Crystal	Symmetry	System	Theory	Remark	Result
CaPd2Au4	I4/mmm	Cd substituting for Au, 1 in 16	r²SCAN+SOC	doubtful: it includes the strain energy of another functional's geometry	energy of substitution -0.25 eV
Ca2Rh2Sb	C2/c	(100) surface, 19.2 Å film	MACE-MPA-0 (machine-learned potential)	-	surface energy γ 0.91 J/m^2
YPdAuIn	F-43m	(110) surface, 9.6 Å film	rev-vdW-DF2	-	work function 3.86 eV
NaAg2TlSe2	P-3m1	(11-20) surface, 6.7 Å film	MS1	-	electron affinity χ 3.85 eV